First-principles data

At the r2SCAN+rVV10 level, the rubidium sulfide Rb$_2$S$_2$ [Immm] (at 300 K) shows a lattice thermal conductivity κ$_L$ in the a direction of 3.5 W/m·K, a κ$_{ph}$ ∥ b of 1.6 W/m·K and a κ$_{ph}$ ∥ c of 1.9 W/m·K. According to r2SCAN+U, chrysoberyl-type BeCr$_2$O$_4$ (at 300 K) has a lattice thermal conductivity κ$_L$ in the a direction of 40 W/m·K, a κ$_{ph}$ ∥ b of 49 W/m·K and a κ$_{ph}$ ∥ c of 53 W/m·K. According to r2SCAN+rVV10, the indium aluminum selenide InAlSe$_2$ [I4/mcm] (at 600 K) has a lattice component of thermal conductivity (κ$_l$) of 1.3 W/m·K, a lattice thermal conductivity without isotope scattering of 1.3 W/m·K, a lattice thermal conductivity κ$_L$ for 100 nm grains of 1.2 W/m·K, a phonon thermal diffusivity D$_{ph}$ of 0.81 mm²/s, a heat capacity at constant volume (C$_v$) of 1.62 MJ/(m³ K) and a heat-capacity-weighted mean anharmonic linewidth relative to frequency (%) of 7.7. At the r2SCAN+U level, ZrVO4 [P2/c] (at 600 K) shows a lattice component of thermal conductivity (κ$_l$) of 4.6 W/m·K, a lattice thermal conductivity without isotope scattering of 4.6 W/m·K, a lattice thermal conductivity κ$_L$ for 100 nm grains of 3.9 W/m·K, a phonon thermal diffusivity D$_{ph}$ of 1.3 mm²/s, a heat capacity at constant volume (C$_v$) of 3.64 MJ/(m³ K) and a heat-capacity-weighted mean anharmonic linewidth relative to frequency (%) of 4.0. At the r2SCAN+rVV10 level, Cs3Sr2USe6 [C2/m] (at T = 600 K) shows a lattice component of thermal conductivity (κ$_l$) of 0.69 W/m·K, a lattice thermal conductivity without isotope scattering of 0.70 W/m·K, a lattice thermal conductivity κ$_L$ for 100 nm grains of 0.59 W/m·K, a phonon thermal diffusivity D$_{ph}$ of 0.59 mm²/s, a heat capacity at constant volume (C$_v$) of 1.18 MJ/(m³ K) and a heat-capacity-weighted mean anharmonic linewidth relative to frequency (%) of 4.1. At the DFT (r2SCAN) level, Sc$_2$O$_2$Se [P6$_3$/mmc] (at 300 K) shows a lattice thermal conductivity κ$_L$ in the a direction of 14 W/m·K, a κ$_{ph}$ ∥ b of 14 W/m·K and a κ$_{ph}$ ∥ c of 13 W/m·K. According to r2SCAN+rVV10, In$_3$AsSe$_3$ [Cm] (at 600 K) has a lattice component of thermal conductivity (κ$_l$) of 0.97 W/m·K, a lattice thermal conductivity without isotope scattering of 0.98 W/m·K, a lattice thermal conductivity κ$_L$ for 100 nm grains of 0.81 W/m·K, a phonon thermal diffusivity D$_{ph}$ of 0.69 mm²/s, a heat capacity at constant volume (C$_v$) of 1.40 MJ/(m³ K) and a heat-capacity-weighted mean anharmonic linewidth relative to frequency (%) of 5.9. According to DFT (r2SCAN), Sr2ScGaS5 [Cmc21] (at 600 K) has a lattice thermal conductivity κ$_L$ in the a direction of 2.2 W/m·K, a κ$_{ph}$ ∥ b of 0.79 W/m·K and a κ$_{ph}$ ∥ c of 0.95 W/m·K. According to DFT (r2SCAN), K$_5$La$_4$Si$_4$O$_{16}$F [I$\bar{4}$] (at 300 K) has a lattice component of thermal conductivity (κ$_l$) of 1.8 W/m·K, a lattice thermal conductivity without isotope scattering of 1.8 W/m·K, a lattice thermal conductivity κ$_L$ for 100 nm grains of 1.5 W/m·K, a phonon thermal diffusivity D$_{ph}$ of 0.85 mm²/s, a heat capacity at constant volume (C$_v$) of 2.18 MJ/(m³ K) and a heat-capacity-weighted mean anharmonic linewidth relative to frequency (%) of 2.4. According to DFT (r2SCAN), Ca$_2$(PO$_4$)Cl [Pbcm] (at 300 K) has a lattice component of thermal conductivity (κ$_l$) of 2.8 W/m·K, a lattice thermal conductivity without isotope scattering of 2.9 W/m·K, a lattice thermal conductivity κ$_L$ for 100 nm grains of 2.5 W/m·K, a phonon thermal diffusivity D$_{ph}$ of 1.4 mm²/s, a heat capacity at constant volume (C$_v$) of 2.10 MJ/(m³ K) and a heat-capacity-weighted mean anharmonic linewidth relative to frequency (%) of 2.0. According to r2SCAN+U, Sr2AlVO5 [Ima2] (at 600 K) has a lattice thermal conductivity κ$_L$ in the a direction of 2.0 W/m·K, a κ$_{ph}$ ∥ b of 2.6 W/m·K and a κ$_{ph}$ ∥ c of 3.1 W/m·K. At the DFT (r2SCAN) level, Cu$_3$(AsO$_4$)$_2$ [P$\bar{1}$] (at 300 K) shows a lattice thermal conductivity κ$_L$ in the a direction of 8.0 W/m·K, a κ$_{ph}$ ∥ b of 4.2 W/m·K and a κ$_{ph}$ ∥ c of 7.5 W/m·K. According to DFT (r2SCAN), Li$_4$NCl [R$\bar{3}$m] (at 300 K) has a lattice thermal conductivity κ$_L$ in the a direction of 3.8 W/m·K, a κ$_{ph}$ ∥ b of 3.8 W/m·K and a κ$_{ph}$ ∥ c of 2.8 W/m·K. At the DFT (r2SCAN) level, Al4CO4 [Cmc21] (at 300 K) shows a lattice thermal conductivity κ$_L$ in the a direction of 60 W/m·K, a κ$_{ph}$ ∥ b of 37 W/m·K and a κ$_{ph}$ ∥ c of 46 W/m·K. According to r2SCAN+rVV10, HgCd4S5 [R3m] (at 300 K) has a lattice thermal conductivity κ$_L$ in the a direction of 2.4 W/m·K, a κ$_{ph}$ ∥ b of 2.4 W/m·K and a κ$_{ph}$ ∥ c of 0.88 W/m·K. According to DFT (r2SCAN), the yttrium uranium oxide Y$_6$UO$_{12}$ [R$\bar{3}$] (at 300 K) has a lattice thermal conductivity κ$_L$ in the a direction of 4.4 W/m·K, a κ$_{ph}$ ∥ b of 4.4 W/m·K and a κ$_{ph}$ ∥ c of 5.7 W/m·K.